Computed values

| Crystal | Space group | System | Method | Remark | Result |
|---|---|---|---|---|---|
| In₄IrSc₅ | P4/mmm | +1% biaxial strain parallel to (001) | SCAN+rVV10 | - | reflectance at 589 nm 51.98 %; refractive index at 589 nm 3.325; extinction coefficient at 589 nm 2.998; refractive index at 193 nm 0.814; extinction coefficient at 193 nm 2.294 |
| NaAgBaSe₂ | Cmme | - | HSE06 | - | density 5.210 g/cm³; mean distance to the nearest neighbour 2.815 Å; lattice constant a 5.793 Å; lattice constant b 15.04 Å; lattice constant c 6.234 Å; mean distance from the Na site to its 2 nearest neighbours 2.632 Å |
| HgAu₂GeS₃Se | Cm | - | PET-OMAD-S (machine-learned potential) | - | bulk modulus 38 GPa |
| CaSrCsO₆Br | R3 | using the CsSrCaO₆I cell parameters | HSE06 | - | computed smallest direct gap 3.234 eV |
| PbInScCl₆ | P312 | +1% strain applied along the [0001] axis | MACE-MPA-0 (machine-learned potential) | - | volume 34.1 Å³/atom |
| Sn₂Re₂S₇Se | P3m1 | - | rVV10 | - | elastic constant C13 18.05 GPa; elastic constant C33 42.14 GPa; elastic constant C44 12.44 GPa; largest spin moment on one atom 0.720 μB; Poisson's ratio (Hill average) 0.290 |
| V4CuTe8 | F-43m | - | GGA-PBEsol | - | bulk modulus 59 GPa |
| TiGe | P63/mmc | - | r²SCAN | - | density of states within about 0.2 eV of the Fermi level 0.275 states/eV per atom; mean Fermi velocity 3.368 10⁵ m/s |
| Cs2K3AuO2Te | P-4m2 | on the lattice of K3Rb2AuO2Te | TM | - | mean electron mass 1.16 m_e |
| La3Y3PSb5 | P1 | - | r²SCAN | doubtful: a label or description may not fit the structure that was computed | lattice constant b 7.718 Å; lattice constant c 7.718 Å |
| ZnLuCsF₆ | P312 | - | GGA-PBEsol | - | bulk modulus 32 GPa |
| ZnAl₅ | Pmma | - | SCAN | - | density of states within about 0.4 eV of the Fermi level 0.377 states/eV per atom |
| ZnMgSiO₄ | Cm | - | AM05 | - | computed smallest direct gap 2.729 eV |
| Mn₂NiCo | P-6m2 | - | HSE06 | - | computed band gap 0.00 eV |
| Lu₃O₄Br | P4/mmm | - | mTASK | doubtful | hole mass (harmonic mean over directions) 1.145 m_e |
| Zn₄Hg₂SeTe₅ | P3m1 | - | GGA-PBEsol | - | volume 29.1 Å³/atom |
| Ru2NiAl | P4/mmm | - | optPBE-vdW | - | elastic constant C13 180.7 GPa; elastic constant C33 296.6 GPa; elastic constant C44 154.5 GPa; Poisson's ratio (Hill average) 0.290; longitudinal speed of sound in a polycrystal 6.292 km/s; transverse speed of sound in a polycrystal 3.420 km/s |
| ordered Mo₀.₅W₀.₅B₂ | R-3m | R-3m site ordering, fraction of unlike pairs = 14% | GGA-PBEsol | - | energy of formation -0.44 eV/atom |
| MoLiPO | Pmma | +1.2% biaxial strain parallel to (100) | HSE06 | - | computed band gap 0.00 eV |
| TiLa₂CaO₆ | R-3 | - | r²SCAN | - | energy of formation -3.61 eV/atom |
| C6H9BrN2S2 | C2/c | - | r2SCAN+rVV10 | doubtful | hole mass (harmonic mean over directions) 6.709 m_e |
| GaCuPd₂ | P4/mmm | -1.6% biaxial strain parallel to (001) | LDA | - | density of states within about 0.2 eV of the Fermi level 0.190 states/eV per atom |
| 2H-TaS2 | P63/mmc | - | LDA | - | density of states within about 0.2 eV of the Fermi level 0.797 states/eV per atom |
| In₄AgCu₂ | R-3m | - | HSE06 | without LO-TO splitting | top optical phonon 180 cm-1 |